DFT results

gaseous [Mo(OEt)5]2
functional: PBE0-D3(BJ)
remark: a ground state's spin is unsure
energy of the broken-symmetry singlet relative to the triplet: -0.8 kJ/mol

gaseous RuF6
functional: ωB97M-V//PBE0-D3(BJ)
energy of the broken-symmetry singlet relative to the triplet: 28.8 kJ/mol

gaseous RhHF2
functional: r2SCAN-D4//PBE0-D3(BJ)
energy of the broken-symmetry singlet relative to the triplet: 31.3 kJ/mol

gaseous IrHF4
functional: r2SCAN-D4//PBE0-D3(BJ)
remark: spin-orbit coupling is treated only roughly; a ground state's spin is unsure
energy of the broken-symmetry singlet relative to the triplet: 4.0 kJ/mol

gaseous MoCl4(NCMe)2, NCMe: acetonitrile
functional: ωB97M(2)//PBE0-D3(BJ)
energy of the broken-symmetry singlet relative to the triplet: 29.2 kJ/mol

gaseous NiCl2(OH2)
functional: r2SCAN-D4//PBE0-D3(BJ)
energy of the broken-symmetry singlet relative to the triplet: 59.2 kJ/mol

gaseous NiCl2(NHMe2)
functional: PBE0-D3(BJ)
energy of the broken-symmetry singlet relative to the triplet: 38.6 kJ/mol

gaseous TiI2
functional: r2SCAN-D4//PBE0-D3(BJ)
energy of the broken-symmetry singlet relative to the triplet: 46.2 kJ/mol

gaseous Sb(NMe2)
functional: ωB97M(2)//PBE0-D3(BJ)
remark: a ground state's spin is unsure
energy of the broken-symmetry singlet relative to the triplet: 7.3 kJ/mol

gaseous [MoEt5]2
functional: ωB97M-V//PBE0-D3(BJ)
remark: a ground state's spin is unsure
energy of the broken-symmetry singlet relative to the triplet: 0.0 kJ/mol

gaseous [WBr5]2
functional: ωB97M-V//PBE0-D3(BJ)
remark: a ground state's spin is unsure
energy of the broken-symmetry singlet relative to the triplet: 0.9 kJ/mol

gaseous [Mo(NMe2)5]2
functional: ωB97M-V//PBE0-D3(BJ)
remark: a ground state's spin is unsure
energy of the broken-symmetry singlet relative to the triplet: 0.0 kJ/mol

gaseous MoOI2
functional: PBE0-D3(BJ)
energy of the broken-symmetry singlet relative to the triplet: 26.9 kJ/mol

gaseous NiHBr
functional: PBE0-D3(BJ)
energy of the broken-symmetry singlet relative to the triplet: 49.2 kJ/mol

gaseous NiCl2(NCMe), NCMe: acetonitrile
functional: ωB97M(2)//PBE0-D3(BJ)
energy of the broken-symmetry singlet relative to the triplet: 35.3 kJ/mol

gaseous RhBr
functional: ωB97M-V//PBE0-D3(BJ)
remark: spin-orbit coupling is treated only roughly
energy of the broken-symmetry singlet relative to the triplet: 26.7 kJ/mol

gaseous RhF3
functional: PBE0-D3(BJ)
energy of the broken-symmetry singlet relative to the triplet: 34.7 kJ/mol

gaseous NiHI
functional: ωB97M-V//PBE0-D3(BJ)
energy of the broken-symmetry singlet relative to the triplet: 46.3 kJ/mol

gaseous RhF
functional: PBE0-D3(BJ)
remark: spin-orbit coupling is treated only roughly
energy of the broken-symmetry singlet relative to the triplet: 19.2 kJ/mol

gaseous MoOF2
functional: ωB97M(2)//PBE0-D3(BJ)
energy of the broken-symmetry singlet relative to the triplet: 26.2 kJ/mol

gaseous [V(OMe)4]2
functional: PBE0-D3(BJ)
remark: a ground state's spin is unsure
energy of the broken-symmetry singlet relative to the triplet: 0.4 kJ/mol

gaseous [W(OH)5]2
functional: PBE0-D3(BJ)
remark: a ground state's spin is unsure
energy of the broken-symmetry singlet relative to the triplet: -0.3 kJ/mol

gaseous CrO2
functional: ωB97M(2)//PBE0-D3(BJ)
energy of the broken-symmetry singlet relative to the triplet: 33.1 kJ/mol